Computed values

Q: What does DFT (PBEsol) give for a single Mo adatom on Ta(110) with Zn in a quarter of its top layer (remark: not checked against measurements; the added element's arrangement is assumed)?
A: The hopping diffusion barrier in the easiest direction is 1.257 eV and the barrier for exchange with a surface atom is 1.005 eV.

Q: What does RPBE give for a single Mo adatom on Cu(100) with Ir in a quarter of its top layer (remark: not checked against measurements; the adatom is metastable, as it's lower once it enters or rearranges the surface; functionals disagree on its spin; the added element's arrangement is assumed)?
A: The hopping diffusion barrier in the easiest direction is 0.969 eV and the barrier for exchange with a surface atom is 0.254 eV.

Task: estimate the RPBE result for a lone cobalt adatom on a pseudomorphic Pd monolayer film on Mo(110) (remark: not checked against measurements; the added element's arrangement is assumed).
Answer: hopping diffusion barrier in the easiest direction 0.304 eV

Q: What does DFT (PBEsol) give for an individual Co atom on the (0001) surface of Ru (remark: the same calculation in r2SCAN+rVV10 missed its lab check on barriers)?
A: The hopping diffusion barrier in the easiest direction is 0.319 eV.

Task: estimate the RPBE result for an individual Cl atom on the (111) surface of Ir (remark: the same calculation in r2SCAN+rVV10 missed its lab check on barriers).
Answer: hopping diffusion barrier in the easiest direction 0.126 eV

Task: estimate the r2SCAN+rVV10 result for a single Cu adatom on W(110) with Ta in a quarter of its top layer (remark: not checked against measurements; the added element's arrangement is assumed).
Answer: hopping diffusion barrier in the easiest direction 0.495 eV

Task: estimate the rev-vdW-DF2 result for a lone Ir adatom on otherwise adsorbate-free α-Al2O3(0001) (remark: the same calculation in r2SCAN+rVV10 missed its lab check on barriers; assumes that the spin changes freely along the path).
Answer: hopping diffusion barrier in the easiest direction 0.626 eV

Q: What does DFT (PBEsol) give for one sulfur atom adsorbed on a graphene sheet (remark: the same calculation in r2SCAN+rVV10 missed its lab check on barriers)?
A: The hopping diffusion barrier in the easiest direction is 0.396 eV.

Task: estimate the DFT (PBEsol) result for a single Ta adatom on bare Si(100), with buckled dimers (p(2×2)) (remark: the same calculation in r2SCAN+rVV10 missed its lab check on barriers; assumes that the spin changes freely along the path).
Answer: hopping diffusion barrier in the easiest direction 2.514 eV

Task: estimate the RPBE result for an isolated Ru adatom on Co(0001) whose top layer contains Zr at a fraction of 1/4 (remark: not checked against measurements; the added element's arrangement is assumed).
Answer: hopping diffusion barrier in the easiest direction 0.821 eV and barrier for exchange with a surface atom 1.136 eV

Task: estimate the rev-vdW-DF2 result for a single Pt adatom on bare TiN(111), ending in Ti (remark: the same calculation in r2SCAN+rVV10 missed its lab check on barriers; the program warned about an electronic state).
Answer: hopping diffusion barrier in the easiest direction 0.257 eV

Q: What does RPBE give for an individual Rh ad-atom on Rh(111) whose topmost layer has one in four atoms replaced by Si (remark: not checked against measurements; the added element's arrangement is assumed)?
A: The hopping diffusion barrier in the easiest direction is 1.025 eV and the barrier for exchange with a surface atom is 0.741 eV.

Task: estimate the r2SCAN+rVV10 in VASP result for an individual Al ad-atom on Al(111) whose topmost layer has one in four atoms replaced by Si (remark: not checked against measurements; the added element's arrangement is assumed).
Answer: hopping diffusion barrier in the easiest direction 0.300 eV

Task: estimate the r2SCAN+rVV10 result for an individual H atom on the (111) surface of Ag (remark: this method missed its lab check on barriers).
Answer: hopping diffusion barrier in the easiest direction 0.106 eV

Q: What does r2SCAN+rVV10 give for Pt_1 on clean GaN(10-10) (remark: this method missed its lab check on barriers)?
A: The hopping diffusion barrier in the easiest direction is 0.868 eV and the hopping diffusion barrier in the second easiest direction is 1.481 eV.